DFT results

crystal  symmetry  theory  remark  result
HgMo₄Pd  Pmma  DFT-r2SCAN  -  magnetic moment per atom 0.0 μB per atom
AlF₅Mg  C2/c  DFT-r2SCAN  -  rigidity modulus 51 GPa; Young's modulus (Y) 119 GPa
F₂H₄MgN₂Zn  P2₁  DD-r²SCANH with spin-orbit coupling  -  calculated electronic band gap 7.6 eV
orthorhombic O₁₂Sc₂W₃  -  DFT-HSE06  -  calculated electronic band gap 5.8 eV
ScHf2N  P3m1  DFT-r2SCAN  -  incompressibility 133 GPa
AgTe  P-3m1  r²SCAN+D4  -  rigidity modulus 3 GPa; Young's modulus (Y) 10 GPa
Ni2AlSe4  P-3m1  r²SCAN+rVV10  the magnetic order is undecided  magnetic moment per atom 0.1 μB per atom
Mn4Co4Ni4GeSi3  P-43m  DFT-r2SCAN  -  ΔH_f -0.4 eV atom⁻¹